Crystal  Space group  System  Functional  Remark  Result  measured
15R-ZnS  R3m  +4.5% biaxial strain in the (0001) plane  LDA  doubtful: a label or description may not fit the structure that was computed  calculated band-gap energy 1.6 eV  unstrained ZnS (sphalerite, F-43m): band gap 3.6 eV (at Γ)
orthorhombic ZrTa<sub>2</sub>AsP<sub>2</sub>  Amm2  -  r²SCAN  -  calculated band-gap energy 0.0 eV  -
trigonal TiNb<sub>2</sub>SiC<sub>4</sub>  P3m1  +1.6% strain applied along the [11-20] axis  r²SCAN  -  volume per atom 13 Å³ per atom  -
tetragonal InCuSr<sub>2</sub>O<sub>3</sub>S  P4/nmm  (001) biaxial strain, ε<sub>∥</sub> = +1.6%, ε<sub>⊥</sub> = 0  r²SCAN  -  elastic strain energy 6.145 meV atom⁻¹; ⟨σ<sub>∥</sub>⟩ (tension positive) 3.648 GPa  -
orthorhombic Pd<sub>2</sub>Ta  Immm  (100) biaxial strain, ε<sub>∥</sub> = -2.25%, ε<sub>⊥</sub> = 0  SevenNet-l3i5 (machine-learned potential)  without LO-TO splitting  highest Γ-point phonon frequency 226 cm^-1  -
tetragonal MgLiNaSe<sub>2</sub>  I-4m2  -  r²SCAN  -  E<sub>f</sub> -1.3 eV atom⁻¹  -
tetragonal Al<sub>3</sub>RuCo<sub>2</sub>  P4/mmm  -  mBEEF  -  volume per atom 12 Å³ per atom  -
Li2RaSnSe4  I-42m  -  GGA-PBEsol  -  B<sub>0</sub> 34 GPa  -
CoCuAu8  Cmmm  -  EAM (force field)  not the ground state  minimum optical phonon frequency ω<sub>min</sub> at the Γ point (imaginary modes negative) 53.14 cm^-1  -
orthorhombic ordered Al<sub>0.75</sub>In<sub>0.25</sub>P<sub>0.25</sub>As<sub>0.25</sub>Sb<sub>0.5</sub>  Amm2  lattice fixed to that of Al<sub>3</sub>GaPAsSb<sub>2</sub>  r²SCAN  -  minimum optical phonon frequency ω<sub>min</sub> at the Γ point (imaginary modes negative) 50.09 cm^-1  -
trigonal ordered Rb<sub>0.5</sub>K<sub>2.5</sub>P  P3m1  -  r²SCAN  without LO-TO splitting  highest Γ-point phonon frequency 173 cm^-1  -
orthorhombic ordered In<sub>0.25</sub>Al<sub>0.75</sub>Sb  Pmm2  -  r²SCAN+D4  without LO-TO splitting  highest Γ-point phonon frequency 334 cm^-1  -